First-principles data

Calculations on gaseous Hf(OMe)3(OSiMe3) (name: trimethoxo(trimethylsiloxo)hafnium) with binary-encounter-Bethe (BEB) theory on G0W0 levels//ωB97X-D3(BJ) (remark: not checked against measurements) yield an electron collisional ionisation rate coefficient in a Maxwellian plasma with kT_e = 2 eV of 6.9e-16 m³/s, an electron collisional ionisation rate coefficient in a Maxwellian plasma with kT_e = 3 eV of 6.1e-15 m³/s, an electron collisional ionisation rate coefficient in a Maxwellian plasma with kT_e = 5 eV of 4.2e-14 m³/s and an electron collisional ionisation rate coefficient in a Maxwellian plasma with kT_e = 10 eV of 2.3e-13 m³/s. Calculations on gaseous W(CO)5(thf) (name: pentacarbonyl(tetrahydrofuran)tungsten) with binary-encounter-Bethe (BEB) theory on Hartree-Fock orbitals with an ωB97M-V threshold (remark: not checked against measurements; its ionization threshold is unsure) yield an electron collisional ionisation rate coefficient in a Maxwellian plasma with kT_e = 2 eV of 1.5e-15 m³/s, an electron collisional ionisation rate coefficient in a Maxwellian plasma with kT_e = 3 eV of 8e-15 m³/s, an electron collisional ionisation rate coefficient in a Maxwellian plasma with kT_e = 5 eV of 3.9e-14 m³/s and an electron collisional ionisation rate coefficient in a Maxwellian plasma with kT_e = 10 eV of 1.9e-13 m³/s. With binary-encounter-Bethe (BEB) theory on Hartree-Fock orbitals with an ωB97M-V threshold, we obtain for gaseous AsCl2(hmds) (name: (bis(trimethylsilyl)amino)dichloroarsine) (remark: not checked against measurements) an electron collisional ionisation rate coefficient in a Maxwellian plasma with kT_e = 2 eV of 6e-16 m³/s, an electron collisional ionisation rate coefficient in a Maxwellian plasma with kT_e = 3 eV of 5.5e-15 m³/s, an electron collisional ionisation rate coefficient in a Maxwellian plasma with kT_e = 5 eV of 4e-14 m³/s and an electron collisional ionisation rate coefficient in a Maxwellian plasma with kT_e = 10 eV of 2.3e-13 m³/s. Calculations on gaseous HfCl3(hmds) (name: (bis(trimethylsilyl)amido)trichlorohafnium) with binary-encounter-Bethe (BEB) theory on Hartree-Fock orbitals with an ωB97M-V threshold (remark: not checked against measurements) yield an electron collisional ionisation rate coefficient in a Maxwellian plasma with kT_e = 2 eV of 5.1e-16 m³/s, an electron collisional ionisation rate coefficient in a Maxwellian plasma with kT_e = 3 eV of 5.2e-15 m³/s, an electron collisional ionisation rate coefficient in a Maxwellian plasma with kT_e = 5 eV of 4.1e-14 m³/s and an electron collisional ionisation rate coefficient in a Maxwellian plasma with kT_e = 10 eV of 2.4e-13 m³/s. Calculations on gaseous GeH(NMe2) (name: (dimethylamido)hydridogermanium) with binary-encounter-Bethe (BEB) theory on G0W0 levels//ωB97X-D3(BJ) (remark: not checked against measurements) yield an electron collisional ionisation rate coefficient in a Maxwellian plasma with kT_e = 2 eV of 6.1e-16 m³/s, an electron collisional ionisation rate coefficient in a Maxwellian plasma with kT_e = 3 eV of 4e-15 m³/s, an electron collisional ionisation rate coefficient in a Maxwellian plasma with kT_e = 5 eV of 2.2e-14 m³/s and an electron collisional ionisation rate coefficient in a Maxwellian plasma with kT_e = 10 eV of 1e-13 m³/s. Calculations on gaseous Co(MeCp)(chd) (name: (1,3-cyclohexadiene)(methylcyclopentadienyl)cobalt) with binary-encounter-Bethe (BEB) theory on G0W0 levels//ωB97X-D3(BJ) (remark: not checked against measurements) yield an electron collisional ionisation rate coefficient in a Maxwellian plasma with kT_e = 2 eV of 1.7e-15 m³/s, an electron collisional ionisation rate coefficient in a Maxwellian plasma with kT_e = 3 eV of 1e-14 m³/s, an electron collisional ionisation rate coefficient in a Maxwellian plasma with kT_e = 5 eV of 5.4e-14 m³/s and an electron collisional ionisation rate coefficient in a Maxwellian plasma with kT_e = 10 eV of 2.5e-13 m³/s. Calculations on gaseous Nb(O)H(OiPr)2 (name: hydridodiisopropoxooxoniobium) with binary-encounter-Bethe (BEB) theory on Hartree-Fock orbitals with an ωB97M-V threshold (remark: not checked against measurements) yield an electron collisional ionisation rate coefficient in a Maxwellian plasma with kT_e = 2 eV of 2.4e-16 m³/s, an electron collisional ionisation rate coefficient in a Maxwellian plasma with kT_e = 3 eV of 2.6e-15 m³/s, an electron collisional ionisation rate coefficient in a Maxwellian plasma with kT_e = 5 eV of 2.2e-14 m³/s and an electron collisional ionisation rate coefficient in a Maxwellian plasma with kT_e = 10 eV of 1.4e-13 m³/s. With binary-encounter-Bethe (BEB) theory on Hartree-Fock orbitals with an ωB97M-V threshold, we obtain for gaseous WO(NMe2) (name: (dimethylamido)oxotungsten) (remark: not checked against measurements) an electron collisional ionisation rate coefficient in a Maxwellian plasma with kT_e = 2 eV of 4.9e-16 m³/s, an electron collisional ionisation rate coefficient in a Maxwellian plasma with kT_e = 3 eV of 3.2e-15 m³/s and an electron collisional ionisation rate coefficient in a Maxwellian plasma with kT_e = 5 eV of 1.9e-14 m³/s. Calculations on gaseous Fe(iPr-amd)2 (name: bis(N,N'-diisopropylacetamidinato)iron) with binary-encounter-Bethe (BEB) theory on Hartree-Fock orbitals with an ωB97M-V threshold (remark: not checked against measurements) yield an electron collisional ionisation rate coefficient in a Maxwellian plasma with kT_e = 2 eV of 1.3e-15 m³/s, an electron collisional ionisation rate coefficient in a Maxwellian plasma with kT_e = 3 eV of 9.3e-15 m³/s, an electron collisional ionisation rate coefficient in a Maxwellian plasma with kT_e = 5 eV of 6e-14 m³/s and an electron collisional ionisation rate coefficient in a Maxwellian plasma with kT_e = 10 eV of 3.3e-13 m³/s. Calculations on gaseous Si(vinyl)F3 (name: trifluoro(vinyl)silane) with binary-encounter-Bethe (BEB) theory on G0W0 levels//ωB97X-D3(BJ) (remark: not checked against measurements) yield an electron collisional ionisation rate coefficient in a Maxwellian plasma with kT_e = 2 eV of 7.6e-17 m³/s, an electron collisional ionisation rate coefficient in a Maxwellian plasma with kT_e = 3 eV of 8.6e-16 m³/s, an electron collisional ionisation rate coefficient in a Maxwellian plasma with kT_e = 5 eV of 7.7e-15 m³/s and an electron collisional ionisation rate coefficient in a Maxwellian plasma with kT_e = 10 eV of 5.2e-14 m³/s. With binary-encounter-Bethe (BEB) theory on G0W0 levels//ωB97X-D3(BJ), we obtain for gaseous BH(NH3) (name: amminehydridoboron) (remark: not checked against measurements; a ground state's spin is unsure) an electron collisional ionisation rate coefficient in a Maxwellian plasma with kT_e = 2 eV of 1.6e-15 m³/s, an electron collisional ionisation rate coefficient in a Maxwellian plasma with kT_e = 3 eV of 6.3e-15 m³/s, an electron collisional ionisation rate coefficient in a Maxwellian plasma with kT_e = 5 eV of 2.3e-14 m³/s and an electron collisional ionisation rate coefficient in a Maxwellian plasma with kT_e = 10 eV of 7.3e-14 m³/s. With binary-encounter-Bethe (BEB) theory on G0W0 levels//ωB97X-D3(BJ), we obtain for gaseous Sn(iPr)(NMe2)3 (name: tris(dimethylamido)(isopropyl)tin) (remark: not checked against measurements) an electron collisional ionisation rate coefficient in a Maxwellian plasma with kT_e = 2 eV of 1.5e-15 m³/s, an electron collisional ionisation rate coefficient in a Maxwellian plasma with kT_e = 3 eV of 1e-14 m³/s, an electron collisional ionisation rate coefficient in a Maxwellian plasma with kT_e = 5 eV of 5.8e-14 m³/s and an electron collisional ionisation rate coefficient in a Maxwellian plasma with kT_e = 10 eV of 2.9e-13 m³/s.